At the r²SCAN+rVV10 level, wurtz-stannite AgCd<sub>2</sub>GaSe<sub>4</sub> shows a 4d-projected electron count per Ag site in the occupied bands of 9.9, a normalized first moment of the occupied Ag 4d projected density of states about the VBM of -2.92 eV, a 4d-projected electron count per Cd site in the occupied bands of 10, a normalized first moment of the occupied Cd 4d projected density of states about the VBM of -8.18 eV, a 4s-projected electron count per Ga site in the occupied bands of 1.0 and a normalized first moment of the occupied Ga 4s projected density of states about the VBM of -7.61 eV.
At the r²SCAN+rVV10 level, Rb4Nb2OS10 (Pca21) shows a bulk modulus K of 21 GPa.